Computed values

With PBEsol on HSE06 geometries, we obtain for the H-As pair (Hᵢ–As_Ga) in gallium monoarsenide (GaAs) (charge 0, spin 1/2, about C3v symmetry, nucleus: As with 1 H at 1.56 Å and 3 As at 2.52 Å, part of the defect, 2.52 Å from the atom with the most spin) (remark: this charge is never the stable one; the isotropic part lacks core polarization; in a test radical the isotropic part was over 25% off the all-electron value) an isotropic ⁷⁵As hyperfine coupling a of 2226 MHz and an axial ⁷⁵As hyperfine coupling b (A∥ = a + 2b) of 15.8 MHz.